Relaxed structures from a DFT study of AlH(CH3) adsorbed on Al/Ni-terminated NiAl(110) precovered with 3.0 Me-amd per nm²

They can include metastable forms and reference structures, such as a clean host or a free molecule. Learned potentials proposed many of the starting structures, and made any amorphous part.

A slab (Al57C21H49N10Ni56), relaxed in rev-vdW-DF2 with the first 56 atoms held:
193
Lattice="14.112 0 0 -4.704 11.6418 0 0 0 25" pbc="T T F"
Ni 0 0 6
Ni 7.056 0 6
Al 4.704 0.832 6
Al 11.76 0.832 6
Ni 2.352 1.663 6
Ni 9.408 1.663 6
Al 0 2.495 6
Al 7.056 2.495 6
Ni 4.704 3.326 6
Ni 11.76 3.326 6
Al 2.352 4.158 6
Al 9.408 4.158 6
Ni 0 4.989 6
Ni 7.056 4.989 6
Al -2.352 5.821 6
Al 4.704 5.821 6
Ni 2.352 6.652 6
Ni 9.408 6.652 6
Al 0 7.484 6
Al 7.056 7.484 6
Ni -2.352 8.316 6
Ni 4.704 8.316 6
Al 2.352 9.147 6
Al 9.408 9.147 6
Ni 0 9.979 6
Ni 7.056 9.979 6
Al -2.352 10.81 6
Al 4.704 10.81 6
Ni 3.528 0 8.037
Ni 10.584 0 8.037
Al 1.176 0.832 8.037
Al 8.232 0.832 8.037
Ni 5.88 1.663 8.037
Ni 12.936 1.663 8.037
Al 3.528 2.495 8.037
Al 10.584 2.495 8.037
Ni 1.176 3.326 8.037
Ni 8.232 3.326 8.037
Al -1.176 4.158 8.037
Al 5.88 4.158 8.037
Ni 3.528 4.989 8.037
Ni 10.584 4.989 8.037
Al 1.176 5.821 8.037
Al 8.232 5.821 8.037
Ni -1.176 6.652 8.037
Ni 5.88 6.652 8.037
Al 3.528 7.484 8.037
Al 10.584 7.484 8.037
Ni 1.176 8.316 8.037
Ni 8.232 8.316 8.037
Al -1.176 9.147 8.037
Al 5.88 9.147 8.037
Ni -3.528 9.979 8.037
Ni 3.528 9.979 8.037
Al 1.176 10.81 8.037
Al 8.232 10.81 8.037
Ni 2.367 1.643 10.047
Al 7.06 2.493 10.038
Ni 4.723 3.34 10.004
Al 9.421 4.146 9.992
Al 2.353 4.153 10.047
Al -2.348 5.811 10.019
Al 4.702 5.822 10.011
Ni 2.337 6.63 10.012
Ni 9.379 6.621 10.002
Al -0.001 7.466 10.01
Al 7.045 7.482 10.019
Ni -2.325 8.348 10.031
Ni 4.722 8.337 10.019
Al 9.403 9.135 9.987
Ni 9.387 11.627 10.045
Al 4.69 0.804 10.102
Al 11.756 0.826 10.079
Ni 9.408 1.629 10.097
Al 0.005 2.472 10.056
Ni 11.815 3.323 10.066
Ni 7.052 4.987 10.124
Al 2.349 9.144 10.052
Al -2.308 10.829 10.1
Al 4.726 10.826 10.069
Ni 0.011 4.962 10.172
Ni 0.009 9.975 10.187
Ni 7.043 9.996 10.177
Ni 2.347 11.638 10.18
Ni 5.873 1.757 11.927
Ni 1.207 3.275 11.941
Ni 8.256 3.382 11.889
Ni 3.577 5.013 11.92
Ni 10.544 4.996 11.889
Ni -1.164 6.642 11.882
Ni 5.862 6.657 11.888
Ni 1.129 8.219 11.914
Ni 8.255 8.258 11.862
Ni -3.569 9.91 11.87
Ni 3.585 9.948 11.911
Al 10.579 7.447 12.04
Ni 10.539 0.071 12.12
Al 1.151 0.809 12.113
Ni 12.928 1.621 12.051
Al 3.55 2.561 12.072
Al 10.588 2.576 12.078
Al 3.514 7.471 12.072
Ni -1.138 11.615 12.203
Al 8.192 0.902 12.328
Al -1.206 9.081 12.338
Al 8.292 10.693 12.273
Al 1.243 10.772 12.337
Al -1.165 4.136 12.379
Al 1.202 5.774 12.426
Al 8.234 5.836 12.42
Al 5.913 9.117 12.355
Al 5.913 4.208 12.492
H 10.314 0.046 13.681
Al 11.931 0.812 14.046
H 10.911 5.05 14.201
H 1.187 8.614 14.204
N 1.851 10.599 14.238
N -1.202 11.511 14.184
N 7.774 0.928 14.266
N -1.157 4.659 14.285
N -1.524 9.231 14.261
H 4.666 1.567 14.393
H 8.629 2.833 14.358
N 1.022 5.452 14.385
N 8.038 5.854 14.397
H -1.621 7.164 14.354
H 9.489 7.349 14.438
H 4.293 8.206 14.449
N 6.148 9.157 14.364
N 8.049 10.533 14.396
H -4.054 11.139 14.399
N 6.12 4.526 14.463
H 3.03 5.991 14.552
H 4.2 3.756 14.662
C 3.829 1.078 14.916
H 2.984 1.797 14.93
C 11.649 4.673 14.936
C 1.542 9.357 14.943
C -1.466 10.417 14.886
C 2.498 11.557 14.916
C 8.293 2.042 15.05
C -0.083 5.022 14.997
C -1.684 8.02 15.044
C 7.12 9.735 15.038
C 7.1 5.193 15.083
C 5.121 8.452 15.129
C 9.349 10.656 15.087
H 11.31 3.673 15.239
C 2.184 5.745 15.212
C 8.929 6.725 15.152
C 5.054 4.005 15.306
H 9.76 9.663 15.327
H 2.431 8.931 15.434
H 5.499 7.5 15.542
H -2.658 7.96 15.563
H 9.15 1.741 15.675
H 7.521 2.479 15.704
H 0.749 9.48 15.697
H 2.486 4.883 15.828
H 11.626 5.342 15.808
H 9.66 6.174 15.766
H 8.374 7.407 15.814
H -0.884 7.901 15.801
C 11.971 1.446 15.947
H 5.347 3.092 15.858
H 2.007 6.604 15.887
H 4.149 0.892 15.955
H 4.706 4.75 16.04
H 4.72 9.067 15.951
H 9.295 11.269 16.001
H 12.842 2.108 16.088
H 11.082 2.005 16.273
C -1.715 10.498 16.38
C 2.6 11.517 16.423
C -0.096 4.929 16.507
C 7.159 9.592 16.543
H 12.087 0.605 16.647
C 7.154 5.201 16.599
H -2.272 11.409 16.635
H -2.291 9.635 16.731
H 3.657 11.516 16.74
H 0.77 4.339 16.842
H 6.85 0.782 16.853
H -0.998 4.438 16.882
H 6.954 8.56 16.857
H 2.104 10.646 16.86
H 6.73 4.282 17.019
H 8.187 5.294 16.955
H -0.006 5.921 16.98
H 6.582 6.045 17.023
H 8.113 9.903 16.977
H 6.367 10.22 16.986
H -0.773 10.517 16.953

A slab (Al57C21H49N10Ni56), relaxed in rev-vdW-DF2 with the first 56 atoms held:
193
Lattice="14.112 0 0 -4.704 11.6418 0 0 0 25" pbc="T T F"
Ni 0 0 6
Ni 7.056 0 6
Al 4.704 0.832 6
Al 11.76 0.832 6
Ni 2.352 1.663 6
Ni 9.408 1.663 6
Al 0 2.495 6
Al 7.056 2.495 6
Ni 4.704 3.326 6
Ni 11.76 3.326 6
Al 2.352 4.158 6
Al 9.408 4.158 6
Ni 0 4.989 6
Ni 7.056 4.989 6
Al -2.352 5.821 6
Al 4.704 5.821 6
Ni 2.352 6.652 6
Ni 9.408 6.652 6
Al 0 7.484 6
Al 7.056 7.484 6
Ni -2.352 8.316 6
Ni 4.704 8.316 6
Al 2.352 9.147 6
Al 9.408 9.147 6
Ni 0 9.979 6
Ni 7.056 9.979 6
Al -2.352 10.81 6
Al 4.704 10.81 6
Ni 3.528 0 8.037
Ni 10.584 0 8.037
Al 1.176 0.832 8.037
Al 8.232 0.832 8.037
Ni 5.88 1.663 8.037
Ni 12.936 1.663 8.037
Al 3.528 2.495 8.037
Al 10.584 2.495 8.037
Ni 1.176 3.326 8.037
Ni 8.232 3.326 8.037
Al -1.176 4.158 8.037
Al 5.88 4.158 8.037
Ni 3.528 4.989 8.037
Ni 10.584 4.989 8.037
Al 1.176 5.821 8.037
Al 8.232 5.821 8.037
Ni -1.176 6.652 8.037
Ni 5.88 6.652 8.037
Al 3.528 7.484 8.037
Al 10.584 7.484 8.037
Ni 1.176 8.316 8.037
Ni 8.232 8.316 8.037
Al -1.176 9.147 8.037
Al 5.88 9.147 8.037
Ni -3.528 9.979 8.037
Ni 3.528 9.979 8.037
Al 1.176 10.81 8.037
Al 8.232 10.81 8.037
Ni 2.362 1.645 10.047
Al 7.06 2.494 10.035
Ni 4.721 3.34 10.001
Al 9.426 4.149 9.999
Al 2.348 4.153 10.048
Al -2.347 5.812 10.011
Al 4.703 5.823 10.004
Ni 2.335 6.632 10.017
Ni 9.383 6.621 10.006
Al -0.006 7.461 10.012
Al 7.048 7.485 10.019
Ni -2.327 8.348 10.033
Ni 4.725 8.337 10.017
Al 9.401 9.136 9.99
Al 4.689 0.805 10.101
Al 11.76 0.829 10.082
Ni 9.413 1.629 10.094
Al -0.003 2.47 10.065
Ni 11.814 3.321 10.065
Ni 7.054 4.986 10.122
Al 2.352 9.148 10.055
Al -2.31 10.83 10.101
Al 4.721 10.822 10.053
Ni 9.385 11.629 10.052
Ni 7.054 -0.001 10.184
Ni 0.003 4.957 10.178
Ni 0.005 9.973 10.184
Ni 7.042 9.997 10.181
Ni 5.871 1.764 11.924
Ni 1.198 3.278 11.945
Ni 8.256 3.378 11.886
Ni 3.583 5.021 11.909
Ni 10.582 4.998 11.892
Ni -1.183 6.632 11.888
Ni 5.861 6.655 11.878
Ni 1.123 8.22 11.906
Ni 8.256 8.256 11.871
Ni -3.57 9.914 11.873
Ni 3.601 9.953 11.918
Al 10.576 7.452 12.049
Ni 10.528 0.039 12.092
Al 1.148 0.816 12.112
Ni 12.91 1.632 12.082
Al 3.546 2.567 12.068
Al 10.586 2.577 12.083
Al 3.517 7.484 12.067
Ni -1.139 11.621 12.203
Al 8.196 0.913 12.322
Al -1.21 9.082 12.338
Al 8.295 10.701 12.28
Al 1.24 10.778 12.312
Al -1.164 4.149 12.45
Al 1.205 5.779 12.404
Al 8.239 5.827 12.392
Al 5.923 9.109 12.374
Al 5.911 4.215 12.488
H 5.543 11.553 13.614
Al 11.824 0.784 14.039
H 1.126 8.63 14.189
N 1.879 10.585 14.193
N -1.186 11.52 14.185
N 7.754 0.936 14.254
H 8.409 2.916 14.32
N -1.499 9.238 14.266
H 4.682 1.579 14.392
N -1.075 4.642 14.373
N 1.081 5.511 14.364
N 8.093 5.774 14.369
H 9.979 6.652 14.432
H -1.585 7.169 14.375
H 4.763 7.613 14.447
N 6.245 9.081 14.381
N 8.062 10.571 14.398
H -4.054 11.223 14.397
H 10.983 4.239 14.452
N 6.106 4.567 14.459
H 3.115 5.943 14.466
H 4.189 3.781 14.631
C 3.843 1.091 14.913
H 2.998 1.81 14.92
C 1.587 9.341 14.897
C -1.441 10.425 14.888
C 2.505 11.545 14.89
C 8.159 2.106 15.027
C -0.002 5.097 15.027
C 7.184 9.72 15.046
C 11.802 4.507 15.14
C 7.118 5.192 15.072
C 9.11 6.521 15.092
C -1.654 8.031 15.058
C 5.329 8.241 15.15
C 9.353 10.748 15.095
C 2.263 5.822 15.153
C 5.026 4.054 15.289
H 2.507 8.867 15.276
H 8.76 7.533 15.362
H 9.782 9.774 15.375
H 9.048 1.908 15.643
H 11.526 5.456 15.624
H -2.632 7.974 15.574
H 7.345 2.463 15.677
H 2.152 6.759 15.73
H 4.614 8.852 15.729
H 0.892 9.483 15.743
H 5.858 7.57 15.844
H -0.859 7.925 15.821
H 5.316 3.157 15.868
H 11.876 3.731 15.912
H 2.511 5.014 15.858
H 4.159 0.911 15.954
C 11.504 1.231 15.961
H 4.649 4.811 15.993
H 9.462 6.013 16.002
H 9.278 11.391 15.988
H 10.901 2.132 16.118
H 10.966 0.399 16.446
C -1.687 10.503 16.383
C 2.596 11.421 16.394
H 12.451 1.381 16.508
C 0.023 5.135 16.54
C 7.277 9.562 16.548
C 7.214 5.211 16.585
H -2.214 11.428 16.649
H -2.291 9.655 16.727
H 3.07 10.465 16.663
H 7.885 0.586 16.843
H 7.644 8.561 16.827
H 0.651 4.309 16.916
H 8.116 4.662 16.901
H 0.468 6.069 16.91
H 1.593 11.416 16.851
H -0.968 5.026 16.985
H 7.318 6.235 16.973
H 6.281 9.674 17
H 7.94 10.303 17.001
H -0.745 10.481 16.957
H 6.356 4.748 17.076

A slab (Al57C21H49N10Ni56), relaxed in rev-vdW-DF2 with the first 56 atoms held:
193
Lattice="14.112 0 0 -4.704 11.6418 0 0 0 25" pbc="T T F"
Ni 0 0 6
Ni 7.056 0 6
Al 4.704 0.832 6
Al 11.76 0.832 6
Ni 2.352 1.663 6
Ni 9.408 1.663 6
Al 0 2.495 6
Al 7.056 2.495 6
Ni 4.704 3.326 6
Ni 11.76 3.326 6
Al 2.352 4.158 6
Al 9.408 4.158 6
Ni 0 4.989 6
Ni 7.056 4.989 6
Al -2.352 5.821 6
Al 4.704 5.821 6
Ni 2.352 6.652 6
Ni 9.408 6.652 6
Al 0 7.484 6
Al 7.056 7.484 6
Ni -2.352 8.316 6
Ni 4.704 8.316 6
Al 2.352 9.147 6
Al 9.408 9.147 6
Ni 0 9.979 6
Ni 7.056 9.979 6
Al -2.352 10.81 6
Al 4.704 10.81 6
Ni 3.528 0 8.037
Ni 10.584 0 8.037
Al 1.176 0.832 8.037
Al 8.232 0.832 8.037
Ni 5.88 1.663 8.037
Ni 12.936 1.663 8.037
Al 3.528 2.495 8.037
Al 10.584 2.495 8.037
Ni 1.176 3.326 8.037
Ni 8.232 3.326 8.037
Al -1.176 4.158 8.037
Al 5.88 4.158 8.037
Ni 3.528 4.989 8.037
Ni 10.584 4.989 8.037
Al 1.176 5.821 8.037
Al 8.232 5.821 8.037
Ni -1.176 6.652 8.037
Ni 5.88 6.652 8.037
Al 3.528 7.484 8.037
Al 10.584 7.484 8.037
Ni 1.176 8.316 8.037
Ni 8.232 8.316 8.037
Al -1.176 9.147 8.037
Al 5.88 9.147 8.037
Ni -3.528 9.979 8.037
Ni 3.528 9.979 8.037
Al 1.176 10.81 8.037
Al 8.232 10.81 8.037
Ni 14.073 0.014 10.047
Al 4.686 0.813 10.023
Ni 2.363 1.664 10.045
Ni 11.801 3.346 10.037
Al 2.344 4.147 10.033
Al -2.337 5.83 10.002
Al 4.72 5.824 10.034
Ni 2.34 6.638 10.029
Ni 9.434 6.671 10.006
Al 0.004 7.475 10.04
Al 7.058 7.487 10.01
Ni 4.736 8.337 10.034
Al 2.352 9.142 9.994
Al 9.404 9.158 10.038
Ni -0.025 9.946 10.016
Al -2.366 10.815 9.997
Ni 7.069 0.007 10.069
Al 11.75 0.848 10.069
Al -0.013 2.487 10.064
Al 7.073 2.509 10.113
Ni 4.701 3.318 10.141
Al 9.386 4.153 10.076
Ni 7.036 4.952 10.105
Ni -2.353 8.332 10.127
Al 4.71 10.815 10.064
Ni 9.385 1.651 10.156
Ni 0.001 4.969 10.151
Ni 7.033 10.01 10.197
Ni 5.796 1.616 11.898
Ni 1.199 3.315 11.933
Ni 3.507 4.995 11.882
Ni 10.656 5.097 11.9
Ni -1.194 6.653 11.885
Ni 5.913 6.67 11.931
Ni 1.206 8.312 11.9
Ni 8.237 8.296 11.895
Ni 3.474 9.924 11.908
Ni -3.482 10.005 11.9
Ni -1.228 11.571 11.912
Ni 10.513 0.069 12.042
Al 1.149 0.841 12.107
Ni 12.901 1.685 12.074
Al 10.622 2.636 12.054
Al 8.259 5.874 12.056
Al 3.561 7.482 12.074
Al 1.114 10.775 12.066
Ni 8.227 3.36 12.161
Al 8.156 0.804 12.314
Al 1.195 5.838 12.348
Al 8.313 10.741 12.291
Al 3.496 2.453 12.375
Al 5.801 4.162 12.424
Al 10.585 7.534 12.444
Al -1.16 9.112 12.429
Al 5.908 9.158 12.418
Al -1.134 4.2 12.492
H 5.467 11.591 13.536
Al 11.716 0.841 13.994
N 8.382 3.203 14.129
N 7.8 0.979 14.227
N 3.857 2.342 14.324
H 9.639 4.85 14.256
N 1.155 5.708 14.315
H 3.188 6.109 14.308
H 2.932 0.47 14.356
N 5.273 4.186 14.381
N -0.919 4.676 14.419
H 6.124 6.091 14.439
N 10.748 7.836 14.41
N -1.216 8.729 14.385
H 0.811 9.214 14.4
N 6.175 9.298 14.446
H 2.855 10.56 14.405
N 8.045 10.71 14.437
H 0.372 0.227 14.542
H 8.7 7.446 14.53
H 11.343 3.773 14.645
H 4.379 8.241 14.58
C 7.982 2.156 14.84
C 8.823 4.391 14.836
H 8.034 5.152 14.903
C 4.504 3.285 15.011
C 0.117 5.262 15.022
C 2.354 6.115 15.029
C 2.749 11.461 15.032
C 3.223 1.26 15.069
C 5.664 5.371 15.139
C -2.277 8.275 15.058
C -0.002 9.058 15.126
C 7.167 9.874 15.1
C 9.282 11.096 15.145
C 9.564 7.547 15.21
H -4.13 10.252 15.231
C 12.048 4.351 15.251
C 5.128 8.677 15.255
H 2.281 7.138 15.448
H 1.703 11.492 15.392
H 2.313 1.593 15.604
H 11.519 5.257 15.597
H 4.8 5.87 15.599
H -0.111 9.983 15.723
H 3.91 0.799 15.801
H 2.616 5.417 15.839
H 9.66 6.61 15.788
H 0.319 8.241 15.792
C 11.151 1.285 15.857
H 10.552 2.202 15.907
H 9.203 4.181 15.851
H 6.389 5.152 15.942
H 5.513 7.879 15.908
H 9.341 8.351 15.924
H 4.62 9.423 15.889
H 3.415 11.348 15.907
H 12.318 3.738 16.125
H 9.088 11.538 16.135
H 10.514 0.463 16.227
C 7.701 2.264 16.323
C 4.318 3.321 16.514
C 0.107 5.404 16.53
H 11.99 1.401 16.563
H 6.852 1.622 16.589
H 7.456 3.29 16.614
C -2.294 8.295 16.572
C 7.263 9.675 16.595
H 3.246 3.372 16.762
H 7.224 8.604 16.844
H 8.563 1.931 16.925
H -0.88 5.723 16.888
H 0.848 6.128 16.882
H -2.892 9.151 16.929
H 4.697 2.393 16.966
H 4.828 4.16 16.992
H 0.323 4.433 17.011
H -2.761 7.388 16.981
H -1.294 8.395 17.001
H 8.172 10.095 17.029
H 6.403 10.149 17.094

A slab (Al57C21H49N10Ni56), relaxed in rev-vdW-DF2 with the first 56 atoms held:
193
Lattice="14.112 0 0 -4.704 11.6418 0 0 0 25" pbc="T T F"
Ni 0 0 6
Ni 7.056 0 6
Al 4.704 0.832 6
Al 11.76 0.832 6
Ni 2.352 1.663 6
Ni 9.408 1.663 6
Al 0 2.495 6
Al 7.056 2.495 6
Ni 4.704 3.326 6
Ni 11.76 3.326 6
Al 2.352 4.158 6
Al 9.408 4.158 6
Ni 0 4.989 6
Ni 7.056 4.989 6
Al -2.352 5.821 6
Al 4.704 5.821 6
Ni 2.352 6.652 6
Ni 9.408 6.652 6
Al 0 7.484 6
Al 7.056 7.484 6
Ni -2.352 8.316 6
Ni 4.704 8.316 6
Al 2.352 9.147 6
Al 9.408 9.147 6
Ni 0 9.979 6
Ni 7.056 9.979 6
Al -2.352 10.81 6
Al 4.704 10.81 6
Ni 3.528 0 8.037
Ni 10.584 0 8.037
Al 1.176 0.832 8.037
Al 8.232 0.832 8.037
Ni 5.88 1.663 8.037
Ni 12.936 1.663 8.037
Al 3.528 2.495 8.037
Al 10.584 2.495 8.037
Ni 1.176 3.326 8.037
Ni 8.232 3.326 8.037
Al -1.176 4.158 8.037
Al 5.88 4.158 8.037
Ni 3.528 4.989 8.037
Ni 10.584 4.989 8.037
Al 1.176 5.821 8.037
Al 8.232 5.821 8.037
Ni -1.176 6.652 8.037
Ni 5.88 6.652 8.037
Al 3.528 7.484 8.037
Al 10.584 7.484 8.037
Ni 1.176 8.316 8.037
Ni 8.232 8.316 8.037
Al -1.176 9.147 8.037
Al 5.88 9.147 8.037
Ni -3.528 9.979 8.037
Ni 3.528 9.979 8.037
Al 1.176 10.81 8.037
Al 8.232 10.81 8.037
Ni 14.074 0.013 10.047
Al 4.686 0.812 10.022
Ni 2.364 1.663 10.045
Ni 11.802 3.345 10.037
Al 2.345 4.146 10.033
Al -2.337 5.829 10.002
Al 4.721 5.824 10.034
Ni 2.341 6.637 10.029
Ni 9.434 6.669 10.006
Al 0.004 7.474 10.04
Al 7.059 7.486 10.01
Ni 4.737 8.336 10.034
Al 2.353 9.141 9.993
Al 9.405 9.157 10.038
Ni -0.024 9.945 10.017
Al -2.365 10.815 9.997
Ni 7.07 0.006 10.069
Al 11.751 0.847 10.069
Al -0.012 2.486 10.064
Al 7.074 2.509 10.113
Ni 4.702 3.317 10.141
Al 9.387 4.152 10.076
Ni 7.037 4.952 10.105
Ni -2.352 8.331 10.127
Al 4.711 10.814 10.064
Ni 9.386 1.65 10.156
Ni 0.001 4.968 10.151
Ni 7.034 10.009 10.197
Ni 5.798 1.615 11.898
Ni 1.2 3.313 11.933
Ni 3.51 4.994 11.882
Ni 10.658 5.095 11.9
Ni -1.193 6.651 11.885
Ni 5.914 6.668 11.931
Ni 1.208 8.31 11.9
Ni 8.239 8.294 11.896
Ni 3.476 9.923 11.908
Ni -3.48 10.003 11.901
Ni -1.227 11.57 11.912
Ni 10.515 0.066 12.043
Al 1.151 0.839 12.107
Ni 12.903 1.683 12.075
Al 10.624 2.635 12.055
Al 8.26 5.873 12.057
Al 3.562 7.48 12.075
Al 1.116 10.774 12.065
Ni 8.229 3.358 12.161
Al 8.158 0.802 12.314
Al 1.196 5.837 12.347
Al 8.315 10.739 12.29
Al 3.498 2.452 12.375
Al 5.803 4.16 12.425
Al 10.587 7.533 12.444
Al -1.158 9.111 12.428
Al 5.91 9.156 12.418
Al -1.133 4.199 12.493
H 5.47 11.588 13.537
Al 11.719 0.837 13.994
N 8.386 3.202 14.129
N 7.806 0.977 14.228
N 3.859 2.337 14.324
H 9.65 4.843 14.256
N 1.161 5.703 14.314
H 3.195 6.098 14.304
H 2.925 0.469 14.352
N 5.277 4.179 14.382
N -0.914 4.672 14.421
H 6.123 6.086 14.443
N 10.755 7.832 14.411
N -1.209 8.726 14.383
H 0.811 9.24 14.398
N 6.179 9.293 14.446
H 2.863 10.558 14.405
N 8.049 10.705 14.437
H 0.377 0.221 14.542
H 8.705 7.456 14.534
H 11.35 3.766 14.649
H 4.383 8.236 14.581
C 7.988 2.154 14.841
C 8.829 4.391 14.833
H 8.043 5.155 14.891
C 4.51 3.276 15.012
C 0.124 5.255 15.022
C 2.363 6.104 15.026
C 2.758 11.459 15.033
C 3.227 1.252 15.068
C 5.669 5.362 15.143
C -2.267 8.267 15.057
C 0.003 9.059 15.125
C 7.172 9.869 15.099
C 9.286 11.091 15.145
C 9.572 7.545 15.212
H -4.126 10.247 15.231
C 12.057 4.342 15.255
C 5.133 8.67 15.255
H 2.293 7.125 15.45
H 1.713 11.488 15.396
H 2.323 1.587 15.614
H 11.528 5.246 15.609
H 4.807 5.856 15.611
H -0.116 9.969 15.741
H 3.918 0.782 15.789
H 2.625 5.402 15.832
H 9.662 6.603 15.782
H 0.341 8.233 15.772
C 11.155 1.278 15.859
H 10.558 2.195 15.912
H 9.201 4.184 15.851
H 6.401 5.142 15.94
H 5.52 7.871 15.905
H 9.358 8.345 15.934
H 4.626 9.415 15.892
H 3.426 11.345 15.906
H 12.33 3.724 16.125
H 9.093 11.534 16.135
H 10.517 0.455 16.227
C 7.712 2.261 16.324
C 4.331 3.306 16.516
C 0.122 5.389 16.531
H 11.995 1.39 16.564
H 6.862 1.619 16.592
H 7.467 3.287 16.618
C -2.274 8.276 16.572
C 7.27 9.666 16.594
H 3.261 3.373 16.77
H 7.231 8.595 16.84
H 8.574 1.927 16.924
H -0.865 5.694 16.898
H 0.857 6.12 16.882
H -2.824 9.16 16.939
H 4.697 2.369 16.96
H 4.857 4.134 16.997
H 0.354 4.419 17.005
H -2.78 7.391 16.978
H -1.266 8.324 16.992
H 8.181 10.084 17.027
H 6.412 10.14 17.096
